DFT results

harmonic transition-state theory on optB88-vdW//rev-vdW-DF2 predicts that the reaction (CH3)2NNH2* → CH3N(CH2)NH2* + H* on Rh(111) precovered with 1.9 (Cp) per nm² (1.57 nm² cell) (remark: the same calculation in rev-vdW-DF2 missed its lab check on clean surfaces' barriers; any barrier to entering the layer is left out; may be too fast, as any rise to the separated fragments isn't counted) has a log10 of the reaction probability per collision from the gas (300 °C, if the layer doesn't block it) of -0.1.
harmonic transition-state theory on optB88-vdW//rev-vdW-DF2 gives the decomposition of surface-bound H₂O to surface-bound OH and H on Mo(110) with 3.6 coadsorbed PF₃ per nm² (1.12 nm² surface supercell) (remark: the same calculation in rev-vdW-DF2 missed its lab check on clean surfaces' barriers; any barrier to entering the layer is left out) a log10 of the reaction probability per collision from the gas (300 °C, if the layer doesn't block it) of 0.0.
harmonic transition-state theory on optB88-vdW//rev-vdW-DF2 gives the reaction (CH3)3CNH2* → CH3C(CH2)(CH3)NH2* + H* on Ru(0001) precovered with 1.3 dmbd per nm² (1.59 nm² cell, dmbd: 2,3-dimethylbutadiene) (remark: the same calculation in rev-vdW-DF2 missed its lab check on clean surfaces' barriers; any barrier to entering the layer is left out; may be too fast, as any rise to the separated fragments isn't counted) a log10 of the reaction probability per collision from the gas (300 °C, if the layer doesn't block it) of -0.1.